SevenNet-0+D3(BJ) (machine-learned potential) run on GeSi₂N₄ (space group No. 6), uniaxial [100] strain of -1.5% finished: volume = 11.0 Å³ per atom
vdW-DF-cx run on NiAgAsCl (space group No. 160) finished: volume = 17.7 Å³ per atom
MACE-MPA-0 (machine-learned potential) run on Li4Pt2AgAl (space group R-3m) finished: volume = 13.8 Å³ per atom
DFT (r2SCAN) run on Sn₄ZnMgO₁₀ (space group No. 38), biaxially strained by -2% in the (001) plane finished: volume = 12.8 Å³ per atom